DFT results

diffusion of the pair of substitutional Ru and a vacancy on Al sites along the Σ5 (310)[001] symmetric tilt grain boundary in CsCl-type IrAl; r2SCAN meta-GGA (remark: not checked against measurements; not relaxed in its magnetic state); segregation energy from the same defect in bulk IrAl (negative if bound) -0.92 eV
hydroxylated m-HfO₂(-111) slab with 2.3 singly coordinated and 2.3 bridge-bonded OH groups per nm² of surface, C atom (bonded to 3 H and Al, and to Hf of the surface) of intact adsorbed AlHMe2, 0.76 nm⁻² coverage; r2SCAN+rVV10 (remark: a bond of the surface opens); shortest bond length C-H 1.09 Å; longest bond length C-H 1.10 Å; bond length C-Al 2.06 Å; bond length C-Hf (to the surface) 2.60 Å; height above the adsorbate-free surface's top heavy atom 0.8 Å
bare RuAl(110), ordered monolayer of the phosphonic acid C7H9O3P (R-PO(OH)2 → RPO3H* + ½ H2, R = benzyl), 3.19 molecules per nm², 2 per cell; rev-vdW-DF2 (remark: this kind of calculation missed its lab check; r2SCAN+rVV10's magnetism here may be an artefact; such changes were mostly too negative); change in work function on coating -1.51 eV
single S adatom on the Mo(100) surface; GGA-PBEsol; distance to the nearest Mo atom (at its lowest site) 2.45 Å; height above the clean surface's outermost atom (at its lowest site) 1.20 Å; Bader charge (at its lowest site) -0.95 e; magnitude of its Hirshfeld spin moment (at its lowest site) 0.00 μB
amorphous Al₂O₃ surface with OH at an areal density of 7.2 nm⁻², C atom (in a molecule with no bond to the surface; bonded to 2 H, C and Ru; one of 2 alike) of intact adsorbed (2,4-dimethylpentadienyl)(ethylcyclopentadienyl)ruthenium, 0.90 nm⁻² coverage; r2SCAN on r2SCAN+rVV10 geometries (remark: one small patch, and a learned potential made the glass; the surface is metastable, as it has a lower form); Bader charge of C (ground state) -0.04 e; Bader charge of C (with the core hole, counting its charge) -1.19 e; adsorbate's gain of Bader electrons with the core hole (which overstates the charge transfer) 0.07
4H-SiC, B-Sc pair (B_{C}–Sc_{Si}), ground-state configuration in each charge state; DD-r2SCAN (remark: not checked against measurements); relaxation volume (charge 0) 11.7 Å³; slope of the formation energy with tensile biaxial strain in the (001) plane (charge 0) -304 meV/%; slope of the formation energy with tensile strain under uniaxial stress along [100] (charge 0, minimum over orientations) -183 meV/%; slope of the formation energy with tensile strain under uniaxial stress along [100] (charge 0, maximum over orientations) -90 meV/%
GaAs, Ga-Li pair (Ga_{As}–Liᵢ), charge -1, atom: Ga with 4 Ga at 2.34 to 2.41 Å and 1 Li at 2.43 Å, part of the defect; HSE06 ΔSCF on r2SCAN geometries (remark: such values missed their lab check, which had only other elements; one k-point can split like atoms by about 0.3 eV); core-level Ga 2p binding-energy shift (relative to the perfect crystal) -1.86 eV
Si (space group Fd-3m), B on Si's site at the Frank partial of vacancy type, Burgers vector 1/3⟨111⟩, line along ⟨110⟩, fault plane (111), core structure: 5/7 ring, with every atom fourfold, one defect per 15.4 Å of line; r2SCAN meta-GGA (remark: this method missed its lab check); binding energy to the dislocation (positive if they attract, charge -1) 0.74 eV
amorphous In-Ga mixed oxide with a molar In-to-Ga ratio of 2:1, O atom (bonded to 1 In and 2 Ga at 1.88 to 2.11 Å), quenched structure 6, no defects; LAK on r2SCAN geometries (remark: such values missed their lab check; a learned potential made the glass); quadrupole coupling C_Q of ¹⁷O 4.91 MHz
amorphous Ga-Zn mixed oxide with a molar Ga-to-Zn ratio of 2:1, O atom (neighbours Ga at 1.89 Å (which has 4 O), Ga at 1.89 Å (3 O), Zn at 1.97 Å (4 O); 3.04 Å from the defect) at an O vacancy (charge +1; the missing O was bonded to 2 Ga and 1 Zn; nearest metals Ga at 1.8 Å, Zn at 1.9 Å, Ga at 2.2 Å, Ga at 2.7 Å and Zn at 3.3 Å); HSE06 on r2SCAN geometries (remark: not checked against measurements; a learned potential made the glass; this form is never the stable one in HSE06); isotropic ¹⁷O hyperfine coupling -41.3 MHz; principal ¹⁷O hyperfine value (smallest in size) -31.0 MHz; principal ¹⁷O hyperfine value (middle in size) -31.3 MHz; principal ¹⁷O hyperfine value (largest in size) -61.6 MHz
amorphous In-Ga oxide (In:Ga = 1:1), O atom (bonded to 4 In and 1 Ga; 2.93 Å from the defect) at an O vacancy holding one H (charge -1; as H on metal; the missing O was bonded to 4 In; nearest metals In at 2.0 Å, In at 2.1 Å, In at 2.3 Å, In at 2.4 Å and In at 3.8 Å); LAK on r2SCAN geometries (remark: such values missed their lab check; a learned potential made the glass; it may ionize in a larger cell; metals trap two of the electrons, and in HSE06 such forms are almost never as stable as charge +1; the sign means little, as η is near 1); quadrupole coupling C_Q of ¹⁷O 1.77 MHz
aqueous cleavage of the Si-Cl bond of Si(OSiH3)(OH)2-Cl (a cluster model of SiO2 with leftover Cl) by HF, explicit solvation by 3 further H2O, 1 mol dm⁻³ etchant, by an associative mechanism; LC-ωPBE-D3(BJ)/SMD//B3LYP-D4 (remark: this method missed its lab check); Gibbs energy of the reactant complex relative to the separated reactants (25 °C) 17.4 kJ/mol
low-cristobalite SiO₂(101) carrying 4.9 single silanol (≡Si–OH) sites per nm², etch step (*O)TiF3 + H2O(g) → *OH + TiF3(OH)(g) (H2O breaking the last Ti-O back bond; once the site has reacted with 2 HF; Ti in place of the reacting Si atom; the site also has a dative bond to *OH), 1.63 nm² supercell; r2SCAN+rVV10; length of the new O-H bond in the product 0.98 Å
reaction MoI₄* + Si* → MoI₃* + SiI* on Mo/Si-terminated tetragonal MoSi₂(110); optB88-vdW//rev-vdW-DF2 (remark: this method puts whole depositions too far uphill); reaction energy (each species adsorbed separately) 0.66 eV
clean β-Ga₂O₃(010) surface, C atom (in CH3AlCl; bonded to 3 H and Al) of reacted AlMe2Cl (split into CH3AlCl (on Ga and O) and CH3 (on Ga)), 0.73 nm⁻² coverage; HSE06 ΔSCF on r2SCAN+rVV10 geometries (remark: its lab check passed, but had no case like this; the surface is metastable, as it has a lower form; other products may be lower); core-level C 1s binding energy (from the vacuum level of the adsorbate-free surface, calibrated to one measured line) 289.34 eV
Y-doped antipolar orthorhombic Pbca HfO₂ with 6.25% Y on the cation sites and 1.56% charge-compensating O vacancies on the O sites, ε_xx = ε_yy = -3% referred to the polar phase's (001) plane, this phase's own lowest-energy orientation, one SQS realization, Hf₃₀Y₂O₆₃; r2SCAN+rVV10; mean Bader charge of Y 2.25 e; mean Bader charge of Hf 2.72 e; mean Bader charge of O -1.37 e